First-principles data

At the GGA-PBEsol level, the band of the symmetric C-H stretch of CH2 bonded to C and O (the lower in wavenumber of 2 such; one mode per cell) at the reacting site after the step O-HfCl3* + glycol → O-HfCl2(OCH2CH2OH)* + HCl (earlier: HfCl4 binds at O-H and loses Cl as HCl) on α-cristobalite SiO2(101) surface with 4.9 single silanol groups per nm² (1.6 nm² per periodic cell) (remark: another conformer than in r2SCAN+rVV10; the product may have lower forms) shows an avg. bond length (stretching bonds) of 1.108 Å.

At the GGA-PBEsol level, the band of the antisymmetric Hf-O stretch of O bonded to two Al and Hf (mixed with the Al-O stretch of O bonded to two Al and Hf; one mode per cell) at the reacting site after the step O-H* + O-Hf(OH)3* → (O)2Hf(OH)2* + H2O (earlier: HfCl4 binds at O-H and loses Cl as HCl, then H2O replaces the grafted group's Cl with OH, releasing HCl (three times)) on hydroxylated α-Al2O3(0001), with 15.3 bridging OH per nm² (1.4 nm² cell) (remark: the product may have lower forms) shows an avg. bond length (stretching bonds) of 1.972 Å.

At the rev-vdW-DF2 level, the band of the symmetric C-H stretch of CH3 bonded to Ga (one mode per cell) at the reacting site before the step AlMe2* → AlMe* + Me* (earlier: AlMe3 monomer dissociates at its bond to Me) on bare amorphous InGaZnO4 (1.2 nm² cell) (remark: one small patch, and a learned potential made the glass) shows an avg. bond length (stretching bonds) of 1.100 Å.

At the rev-vdW-DF2 level, the band of the symmetric Si-C stretch of CH3 bonded to Mo and Si (one mode per cell) at the reacting site after the step SiHMe3 → SiMe3* + H* on bare Mo(110) (1.1 nm² cell) (remark: the product may have lower forms) shows an avg. bond length (stretching bonds) of 1.928 Å.